Computed values

Crystal; Space group; System; Method; Volume [Å³ per atom]
Ge3P4; P63/m; -; PET-MAD-S 1.6 (machine-learned potential); 23.8
MoFe₂Al; I4/mmm; (001) in-plane biaxial strain of -3%; EAM (force field); 13.4